DFT results

According to r2SCAN, Zn2VO4 in Imma, #74 has a formation energy of -2.05 eV per atom.